PBEsol gives the silicon (001) surface after addition of 2 F and 1 Si (geometry 648328) an energy from the start of -3.01 eV.